an O vacancy decorated with 2 F atoms in the interfacial region of SiO$_2$ on the polar faces of Al$_{0.25}$Ga$_{0.75}$N (interface 1, a-SiO$_2$ on the metal face of Al$_{0.25}$Ga$_{0.75}$N(0001), 1.0 Å into the SiO$_2$) was studied in HISS (remark: one site in one model; includes a wider rearrangement of the stack; not checked against measurements), where its binding energy relative to 2 free F atoms (positive if bound), Fermi level at the VBM of Al$_{0.25}$Ga$_{0.75}$N equals 6.38 eV and its binding energy w.r.t. 2 gas-phase F atoms (positive when bound), mid-gap Fermi level of Al$_{0.25}$Ga$_{0.75}$N equals 10.98 eV.
Within r2SCAN meta-GGA, an extra Sb atom in amorphous Ni60Nb40 (relaxed from the largest voids, mean over sites) (remark: a learned potential made the glass) is found to have a net atomic charge of Sb at its resting site from Bader analysis of -0.42 e, a QTAIM atomic volume of Sb at the equilibrium position of 19.2 Å³, a magnetic moment on Sb at its relaxed site of 0 μ_B and a separation of the antimony atom from its closest neighbor in the relaxed state of 2.47 Å.
Within LAK on r²SCAN geometries, an In atom (neighbours O at 2.06, 2.11, 2.19, 2.26, 2.29 and 2.49 Å; nearest metal Ga at 2.86 Å; 5.68 Å from the defect) at an O vacancy holding one H (charge 0; as H on metal; the missing O was bonded to 2 In and 1 Zn; nearest metals Zn at 1.8 Å, In at 2.2 Å, In at 2.3 Å, Zn at 2.9 Å and Ga at 3.5 Å) in amorphous In-Ga-Zn-O (In:Ga:Zn = 2:1:2) (remark: not checked against measurements; a learned potential made the glass; it may ionize in a larger cell; the isotropic part lacks core polarization; this form is never the stable one in HSE06) is found to have an a$_{iso}$(¹¹⁵In) of 175 MHz, a ¹¹⁵In hyperfine interaction along the principal axis of weakest coupling of 168 MHz, a second-strongest principal hyperfine coupling to the indium-115 nucleus of 169 MHz and a largest-magnitude principal value of the ¹¹⁵In hyperfine tensor of 186 MHz.
Ti-site Hg in rutile (titanium dioxide) (spin-polarized, total moment 0 μB at charge state 0 and 1 μB at charge state -1, not the lowest-energy structure but a metastable one at charge state 0) was studied in HSE06 hybrid DFT (remark: one charge is never the lowest (negative U); depends on the cell's size), where its ΔQ (0/-1) equals 1.75 amu^½ Å and its largest single-atom relaxation between charge states 0 and -1 equals 0.13 Å.
An O atom (bonded to 3 In and 1 Zn; 3.57 Å from the defect) (the lower in coupling of 2 such) at an O vacancy (charge +2; the missing O was bonded to 3 In; nearest metals In at 2.0 Å, In at 2.5 Å, In at 3.4 Å, In at 3.5 Å and In at 3.7 Å) in amorphous In-Zn-O with In:Zn = 2:1 was studied in LAK on r²SCAN geometries (remark: such values missed their lab check; a learned potential made the glass), where its ¹⁷O QCC (C_Q) equals 2.42 MHz.
Within r²SCAN+rVV10, the reaction H2 → H* + H* (dissociative adsorption) on bare wurtzite ZnO(10-10) (1.34 nm² cell) (remark: a product with both H on O may be much lower) is found to have a ZPE correction to ΔE$_r$, separated reactants → product of 0.19 eV.
Within HSE06 hybrid DFT, the complex formed by a Zn substitutional and a Se substitutional in silicon (Si) (charge +1, spin 1/2, about Cs symmetry, nucleus: Si with 4 Si at 2.35 to 2.36 Å, 3.8 Å from the atom with the most spin, mean of 2 alike, the higher in isotropic coupling's size of 2 such) (remark: probably depends on the cell's size) is found to have a local spin population from Voronoi analysis of 0.019 electrons, a site-projected net spin of s character (PAW sphere) of 0.001 electrons and an integrated p spin density inside the atomic PAW sphere of 0.009 electrons.
Within HSE06 ΔSCF on r²SCAN+rVV10 geometries, an F atom (bonded to Hf of the surface; F-surface Hf 2.01 Å) of reacted NF3 (split into NO (with O from the slab, with no bond to the surface) and 3 × F (on Hf)) on fluorinated monoclinic HfO2(001), with 7.6 bridging F per nm² (coverage 0.95 per nm²) (remark: its lab check passed, but had no case like this; one of several forms of this termination; the surface is metastable, as it has a lower form; other products may be lower) is found to have a F 1s binding energy (referenced to the vacuum level of the adsorbate-free surface, calibrated to one measured line) of 689.70 eV.
a substrate-free cubic CeO$_2$ film (Fm-3m fluorite phase, (110) orientation, 8 cation layers) (with 2 adsorbed HCl per face in a 42 Å² surface unit cell) was studied in r²SCAN on r²SCAN+rVV10 geometries (remark: not checked against measurements; sensitive to the arrangement of H), where its vacuum-level difference ΔE$_{vac}$ between the two sides (absolute value) equals 0.19 eV.
Within r2SCAN meta-GGA, titanium aluminide (TiAl) (space group P4/mmm) (L1_0 structure, equibiaxial tension in the (100) plane, stress-free along the normal) (remark: run without spin, though a magnetic state lies lower at the highest stress) is found to have a strain along the plane normal under 0.8% biaxial strain of -0.8 %, a strain along the plane normal under 2% biaxial strain of -2.1 %, a strain along the plane normal under 4% biaxial strain of -4.4 %, a strain along the plane normal under 6% biaxial strain of -6.6 %, a strain along the plane normal under 8% biaxial strain of -9.0 % and a strain along the plane normal under 9% biaxial strain of -10.3 %.
the antipolar Pbca phase of ZrO$_2$ with Ca and Nb substituted on 6.25% and 12.5% of the cation sites, respectively (fully relaxed, single Zr$_{26}$Nb$_4$Ca$_2$O$_{64}$ SQS) was studied in r²SCAN+rVV10, where its Q$_{Bader}$(Nb), mean equals 2.87 e, its Q$_{Bader}$(Zr), mean equals 2.69 e, its Q$_{Bader}$(Ca), mean equals 1.58 e and its Q$_{Bader}$(O), mean equals -1.32 e.
the gas-phase ligand exchange Ir(hfac)(CO)2 + SiH2Cl2 → IrCl(CO)2 + SiH2ClOC(CF3)(CHC(CF3)(O)) (hfac: hexafluoroacetylacetonate) was studied in transition-state theory with Eckart tunneling on PW6B95-D3(BJ)//ωB97X-D3(BJ) (remark: not checked against measurements), where its log10 of the bimolecular rate constant in cm³/(molecule·s) at 100 °C (high-pressure limit) equals -28.6, its log10 of the bimolecular rate constant in cm³/(molecule·s) at 200 °C (high-pressure limit) equals -25.9, its log10 of the bimolecular rate constant in cm³/(molecule·s) at 300 °C (high-pressure limit) equals -24.1 and its log10 of the bimolecular rate constant in cm³/(molecule·s) at 400 °C (high-pressure limit) equals -22.8.
The removal of one surface atom as AlBr3(g) on initially clean (0001) facet of α-phase Al$_2$O$_3$ with HBr adsorbed to a surface density of 7.3 × 10¹⁴ molecules/cm² (1.37 nm² surface cell) was studied in HSE06//r²SCAN+rVV10 (remark: not checked against measurements; a rebuilt layer, which a real surface needn't reach; an upper bound), where its removal energy at the easiest site found, with any ligands taken from the surface equals 0.41 eV.
Within GGA-PBEsol, Ca at the coincidence interface of Cu(111) with bcc Ta(110) (interfacial solute density of one atom per 0.78 nm², 14:10 surface cells in coincidence at 10.2°, tantalum layer strained by 3.1% and -2.7%) (remark: not checked against measurements; an idealized interface, with no sites tried inside the Ta) is found to have a segregation energy at the preferred site with respect to the substitutional position in bulk Cu (negative = exothermic) of -0.46 eV.
Randomly placed Co atoms on Cu sites in Cu (space group Fm-3m) (12.0 per 100 lattice sites, begun with parallel moments) was studied in LDA on PBEsol geometries (remark: from only two cells), where its N(E$_F$) equals 0.57 states/(eV atom).
Er on Sb's site in rhombohedral Sb2Te3 (space group R-3m) was studied in DD-RSH-CAM, where its distance between Er and its nearest neighbor Te in the 0 charge state equals 3.06 Å and its magnitude of the Er displacement from its lattice site for defect charge 0 equals 0.13 Å.
Within harmonic transition-state theory on RPBE//rev-vdW-DF2, MoCl$_5$(ads) → MoCl$_4$(ads) + Cl(ads) on Mo$_3$Si(110) (Si termination, Mo precoverage 17.7 nm⁻²) (surface cell area 1.35 nm²) (remark: an adsorbed state may be short-lived; it may split as it lands; may be too fast, as any rise to the separated fragments isn't counted; a reactant or product has no intact minimum; further bonds break past the saddle) is found to have a log10(k$_f$/s⁻¹) at 200 °C of 12.3, a log10(k$_f$/s⁻¹) at 300 °C of 12.4 and a log10(k$_f$/s⁻¹) at 400 °C of 12.5.
The band of the symmetric Hf-C stretch of CH bonded to two C and Hf (mixed with the skeletal bend at Hf bonded to five C and three O; one mode per cell) at the reacting site before the step O-Hf(C5H5)(OH)2* + H2O → O-Hf(OH)3* + CpH (earlier: HfCp(NMe2)3 binds at O-H and loses NMe2 as HNMe2, then H2O replaces the grafted group's NMe2 with OH, releasing HNMe2 (twice)) on SiO$_2$(101) (α-cristobalite, 4.9 single silanols/nm²) (cell area 1.6 nm²) was studied in r²SCAN+rVV10 (remark: such values missed their lab check in r2SCAN+rVV10; less sure, as it couples to atoms that were held), where its harmonic frequency equals 301 cm-1 and its harmonic wavenumber after deuteration (H → D) equals 287 cm-1.
Within r²SCAN+rVV10, a free-standing graphene sheet with one Si atom on it and a V$_6$ pore (one missing hexagon) whose 6 edge atoms are replaced by O (where it comes down on the surface) (remark: bonds of the sheet break open) is found to have a total magnetic moment of 0.00 μ_B.
A recoiling W atom in WS2 (2H polytype, bonded to 6 S, 150-atom cell at 0 K, at r2SCAN+rVV10's lattice, kicked about 3° off the line of one of its bonds, towards that neighbour, 3° from pointing at a bonded neighbour, 130° from the c axis, on a line that passes 0.1 Å from the S atom 2.4 Å ahead, one trajectory after a recoil of 27.1 eV) was studied in PBEsol on r²SCAN geometries (remark: not checked against measurements), where its total formation energy of the relaxed residual defects equals 14.09 eV.
Within r²SCAN+rVV10, the reaction N-Ta(NH2)(NMe2)3* + NH3 → N-Ta(NH2)2(NMe2)2* + HNMe2 (co-reactant's ligand exchange; following N-H* + Ta(NMe2)5 → N-Ta(NMe2)4* + HNMe2 and then N-Ta(NMe2)4* + NH3 → N-Ta(NH2)(NMe2)3* + HNMe2; the grafted Ta is bonded to one NH of the surface) on β-Si$_3$N$_4$(0001) terminated with 6.0 NH$_2$ and 6.0 NH groups per nm² (1.50 nm² supercell) (remark: not checked against measurements) is found to have an E$_{ads}$ before reaction (negative = bound) of -0.49 eV, a ΔE$_{rxn}$ (separated reactants → separated products) of 0.06 eV, an E(separated products) − E(separated reactants) at the best site found of -0.06 eV, an energy of the adsorbed products relative to the separated reactants, prior to desorption of -0.04 eV and a desorption energy of the gaseous byproduct of 0.09 eV.
a B adatom on bare ZrN(100) was studied in rev-vdW-DF2 (remark: not checked against measurements; the program warned about an electronic state), where its energy change on adsorbing an isolated atom on the surface (negative if bound) equals -5.264 eV.
Within r²SCAN+rVV10//rev-vdW-DF2, the reaction Rh(EtCp)(cod)* → Rh(cod)* + (EtCp)* on Rh(111) precovered with 5.7 CO per nm² (1.57 nm² cell, cod: 1,5-cyclooctadiene) (remark: the same calculation in rev-vdW-DF2 missed its lab check on clean surfaces' barriers; the clean surface's value is doubtful; the saddle is mainly another motion than the bond's breaking; the slab's lower magnetic state isn't used) is found to have a transition-state energy relative to that on the clean surface, both referenced to the gas phase of -1.54 eV.
Within ωB97X-D3(BJ), the gas-phase abstraction reaction of Al(CH$_3$)$_3$ with CF$_3$ to give Al(CH$_2$)(CH$_3$)$_2$ and CHF$_3$ is found to have a reacting C-H bond length in reactant 1 of 1.10 Å, a Mayer bond index for the C-H bond that reacts in the first reactant of 0.94, a q$_{Hirshfeld}$(Al) in the first reactant of 0.59 e and a Hirshfeld partial charge on C at the reaction center of the first reactant of -0.32 e.
The complex formed by a H interstitial defect and Y-site Zr in bixbyite yttria (charge -1, spin 1/2, on the Y site with 6 O at a mean 2.28 Å, about C1 symmetry, nucleus: O with 1 Zr at 2.17 Å and 3 Y at 2.25 to 2.32 Å, 2.17 Å from the atom with the most spin) was studied in HSE06 hybrid DFT, where its ¹⁷O A$_{iso}$ equals -6.83 MHz, its ¹⁷O anisotropic hfi parameter (A∥ − a)/2 equals -3.31 MHz, its C$_Q$(¹⁷O) equals -0.80 MHz, its EFG asymmetry parameter η equals 0.50, its local spin population from Voronoi analysis equals 0.056 electrons and its site-projected net spin of s character (PAW sphere) equals 0.001 electrons.
Within detailed balance with unit sticking on RPBE//rev-vdW-DF2, AlH2(dmap) adsorbed on Al-terminated NiAl(100) (dmap: 1-dimethylamino-2-propoxide) (remark: the same calculation in rev-vdW-DF2 missed its lab check on binding energies) is found to have a log10 of the desorption rate constant in s⁻¹ at 200 °C of -1.6, a log10 of the desorption rate constant in s⁻¹ at 300 °C of 2.0 and a log10 of the desorption rate constant in s⁻¹ at 400 °C of 4.4.
Within LAK on r²SCAN geometries, an O atom (bonded to 2 Ga and 1 Zn; to 2 Ga without the defect; 2.88 Å from the defect) at an O vacancy holding one H (charge -1; as H on metal; the missing O was bonded to 1 In, 2 Ga and 1 Zn; nearest metals Ga at 1.6 Å, Ga at 1.8 Å, Zn at 2.5 Å, In at 2.8 Å and Ga at 3.3 Å) in amorphous In-Ga-Zn-O (In:Ga:Zn = 2:3:1) (remark: such values missed their lab check; a learned potential made the glass; metals trap two of the electrons, and in HSE06 such forms are almost never as stable as charge +1) is found to have a ¹⁷O QCC (C_Q) of -2.57 MHz.
An O atom (bonded to 2 In and 1 Ga at 1.79 to 2.13 Å) in amorphous In-Ga-O with In:Ga = 3:1 (defect-free, melt-quenched sample 5) was studied in r²SCAN with semicore states (remark: such values missed their lab check; a learned potential made the glass), where its ¹⁷O QCC (C_Q) equals 5.56 MHz.
O on N's site next to interstitial H in wurtzite AlN (space group P63mc) (net spin 0 μB at charge +2 and 1 μB at charge +1, in a metastable form at charge +2) was studied in HISS (remark: one charge is never the lowest (negative U); the pair isn't bound at some charges; from an extrapolated curve; such values missed their lab check), where its structural relaxation energy of the q = +1 state from the atomic positions of the q = +2 state equals 2.97 eV.
the reaction Hf(N(CH3)2)3(NH)* → Hf(N(CH3)2)3* + NH* on Hf/N-terminated HfN(100) was studied in rev-vdW-DF2 (remark: this method missed its lab check), where its barrier height from the adsorbed reactant to the transition state equals 2.12 eV.
Within ωB97M-V//ωB97X-D3(BJ), the gas-phase protolysis WHCp2(OH) + H2O → WCp2(OH)2 + H2 (remark: this method missed its lab check on activation energies) is found to have an enthalpy of activation at 298 K (singlet pathway, from separated reactants) of 185.3 kJ/mol.
RuSi (space group Pm-3m) (in compression along [111], other stresses relaxed) was studied in RPBE, where its true compressive stress at 0.8% compression equals 1.46 GPa, its true compressive stress at 2% compression equals 3.97 GPa, its true compressive stress at 4% compression equals 10.0 GPa, its true compressive stress at 6% compression equals 18.9 GPa, its true compressive stress at 8% compression equals 31.1 GPa and its true compressive stress at 10% compression equals 46.8 GPa.